Simulation summary

Task: estimate the PBEsol result for diffusion of the pair of substitutional C and a vacancy on Si sites along the (011) twin boundary in C54 TiSi2 (lattice parameters labelled so that a < b < c) (remark: not checked against measurements).
Answer: segregation energy from the same defect in bulk TiSi2 (negative if bound) -0.17 eV